Si4GeSn3 [Pmm2]
functional: vdW-DF3-opt1
average DOS within approximately ±0.4 eV of the Fermi level: 0.085 states/eV per atom

ZrRhAs [P31m], neutral Rh-on-Zr antisite, 27-atom cell
functional: PBEsol
average DOS within approximately ±0.4 eV of the Fermi level: 0.590 states/eV per atom

TaNb3Ni2Si4 [Cm]
functional: BEEF-vdW
average DOS within approximately ±0.4 eV of the Fermi level: 0.349 states/eV per atom
excess enthalpy over a mechanical mixture of Immm Nb2NiSi2 and Immm Ta2NiSi2: -1.422 meV/atom

AlCoCl6, Rh_Co defect in a sheet, 1 in every 4 substituted
functional: PBEsol
IP: 6.78 eV

Al7Rh2Ru5 [P2/m], Cu_Rh defect, 1 in every 4 substituted
functional: PBEsol
average DOS within approximately ±0.4 eV of the Fermi level: 0.563 states/eV per atom

TaSi2C3 [Cmc2_1]
functional: PET-OMat-S (machine-learned potential)
average volume per atom: 11.4 Å^3/atom

RhRuBaP2 [I-4m2]
functional: PET-MAD-S 1.6 (machine-learned potential)
C44: 25.71 GPa
Poisson's ratio (Voigt–Reuss–Hill average): 0.273
longitudinal sound speed in the polycrystalline material: 4.683 km s⁻¹
aggregate shear-wave velocity V_S: 2.619 km s⁻¹
Θ_D (elastic): 319.6 K

InZnAu14 [P4/mmm]
functional: PBEsol
average DOS within approximately ±0.4 eV of the Fermi level: 0.316 states/eV per atom

VCo [P6_3/mmc]
functional: MEAM (force field)
average volume per atom: 12.2 Å^3/atom

CuCs5Sb2 [R-3m]
functional: LDA
directional harmonic mean hole mass ⟨1/m_h*⟩⁻¹: 0.810 m_e

Ba2OsH6 [Fm-3m], neutral Ba vacancy, 36-atom cell
functional: r2SCANh
theoretical max. energy gap near E_F: 2.057 eV
theoretical gap between the highest occupied and lowest unoccupied levels: 0.000 eV
total spin moment per cell: 2 Bohr magnetons
maximum site-projected spin moment: 0.508 Bohr magnetons

Ni5Pt2Rh [I4/mmm]
functional: r2SCAN
average DOS within approximately ±0.4 eV of the Fermi level: 1.117 states/eV per atom
spin polarization ratio near the Fermi energy: -56.80 %
maximum site-projected spin moment: 0.973 Bohr magnetons